Calculated properties

Formula; Case; Functional; Remark; Result
CH₃O adsorbates on θ-CuAl₂(101) with Al/Cu termination; supercell area of 1.41 nm²; rev-vdW-DF2; not checked against measurements; "average formation energy ΔE_form per adsorbed species at 0.7 adsorbates/nm², with gaseous CH₄, H₂O and H₂ as references -0.16 eV; average formation energy ΔE_form per adsorbed species at 7.1 adsorbates/nm², with gaseous CH₄, H₂O and H₂ as references -0.15 eV"
NH* on Al/Cu-terminated η2-CuAl(001) (b < c < a); supercell area of 1.23 nm²; optB88-vdW//rev-vdW-DF2; "not checked against measurements; the surface itself rearranges"; "mean formation energy per adsorbate at 8.1 per nm², against NH₃(g) and H₂(g) -0.86 eV; mean formation energy per adsorbate at 9.7 per nm², against NH₃(g) and H₂(g) -0.83 eV"
an adlayer of CH3C on Rh(100); 1.16 nm² cell; RPBE//rev-vdW-DF2; -; "mean formation energy per adsorbate at 0.9 per nm², against CH₄(g) and H₂(g) 1.50 eV; mean formation energy per adsorbate at 3.4 per nm², against CH₄(g) and H₂(g) 1.56 eV; mean formation energy per adsorbate at 5.2 per nm², against CH₄(g) and H₂(g) 1.63 eV; mean formation energy per adsorbate at 6.9 per nm², against CH₄(g) and H₂(g) 1.70 eV; mean formation energy per adsorbate at 7.7 per nm², against CH₄(g) and H₂(g) 1.91 eV; mean formation energy per adsorbate at 8.6 per nm², against CH₄(g) and H₂(g) 2.10 eV"
adlayer of Al(CH₃) on Al-terminated D023-ZrAl₃(110); supercell area of 1.47 nm²; optB88-vdW//rev-vdW-DF2; not checked against measurements; mean reaction energy per adsorbate for forming the adlayer from Al(s), CH₄(g) and H₂(g), at 10.9 nm⁻² 0.43 eV
adlayer of CH₂CHCH₂ on the Al termination of NiAl(100); supercell area of 1.0 nm²; r2SCAN+rVV10//rev-vdW-DF2; "not checked against measurements; a forced packing, past saturation"; mean formation energy per adsorbate at 7.0 per nm², against CH₄(g) and H₂(g) 2.95 eV
Al(CH₃)(ads) on Ir(100); supercell area of 1.19 nm²; RPBE//rev-vdW-DF2; "not checked against measurements; lies above a mixture of thinner and denser layers in rev-vdW-DF2"; "mean reaction energy per adsorbate for forming the adlayer from Al(s), CH₄(g) and H₂(g), at 3.4 nm⁻² -1.85 eV; mean reaction energy per adsorbate for forming the adlayer from Al(s), CH₄(g) and H₂(g), at 5.0 nm⁻² -1.85 eV"
an adlayer of HfCp on Si-terminated HfSi(210) (axes b < c < a); 2.14 nm² cell; r2SCAN+rVV10//rev-vdW-DF2; "not checked against measurements; at best metastable in rev-vdW-DF2; a forced packing, past saturation"; mean reaction energy per adsorbate for forming the adlayer from Hf(s), CH₄(g) and H₂(g), at 5.6 nm⁻² 5.97 eV
an adlayer of atomic C on Al-terminated Ni2Al3(10-11); 1.21 nm² cell; optB88-vdW//rev-vdW-DF2; "not checked against measurements; the surface itself rearranges; at best metastable in rev-vdW-DF2; lies above a mixture of thinner and denser layers in rev-vdW-DF2"; mean formation energy per adsorbate at 10.8 per nm², against CH₄(g) and H₂(g) 1.99 eV